First-principles data

InScCu₄ [No. 216]
functional: HSE06
frequency of the lowest Γ-point optical mode (negative values denote imaginary frequencies): 101.2 cm^-1

Ta₂Ru₃Al [No. 123]
functional: HSE12s+SOC
mean density of states in a window of roughly ±0.2 eV centred on EF: 0.443 states/eV per atom

CaMg₂Y₃Te₃Se₃ [No. 8]
functional: MACE-MPA-0 (machine-learned potential)
aggregate shear-wave velocity VS: 2.202 km/s
θD from the mean sound velocity: 246.3 K

SrTiPt2Ga [I-4m2]
functional: HSE06
ΔHf: -0.87 eV/atom

Ga2Al3P3Bi2 [Imm2]
functional: PBEsol
shear modulus (VRH average): 34.94 GPa
Young's modulus E in the Hill approximation: 88.56 GPa
Hill-averaged Poisson ratio: 0.268
isotropic aggregate VP: 4.686 km/s
aggregate shear-wave velocity VS: 2.640 km/s
θD from the mean sound velocity: 302.2 K

In3GaPAs3 [P3m1]
functional: PBEsol
computed band gap Eg: 0.00 eV

ordered TiS₁.₅Se₀.₅ [No. 6]
functional: r²SCAN+rVV10
Ti-site bond length averaged over the 6 nearest neighbours: 2.452 Å

TiCu₂Al₂ [No. 139]
functional: HSE06
volume per atom: 14.3 A^3/atom

In₂Al₂N₃Sb [No. 8]
functional: HSE06
frequency of the lowest Γ-point optical mode (negative values denote imaginary frequencies): 77.95 cm^-1

InGaTeS2 [Cmc21]
functional: r²SCAN+D3(BJ)+SOC
conduction-band effective mass: 0.21 mₑ

Cu₅AgSi [No. 123]
functional: PBEsol
remark: without LO-TO splitting
highest Γ-point phonon frequency: 365 cm^-1

Ge₃C [No. 187]
functional: PET-MAD-S 1.6 (machine-learned potential)
shear modulus (VRH average): 51.51 GPa
Young's modulus E in the Hill approximation: 128.5 GPa
C11: 148.1 GPa
C12: 34.65 GPa
C13: 49.76 GPa
C33: 215.3 GPa